DFT results

Q: What does DD-RSH-CAM give for a Sc-on-Al substitution in ordered Ga<sub>0.5</sub>Al<sub>0.5</sub>Sb (P-4m2) (atomically ordered alloy)?
A: The shortest Sc–Sb bond length, q = 0 is 2.81 Å and the displacement of Sc from the lattice site in charge state 0 is 0.03 Å.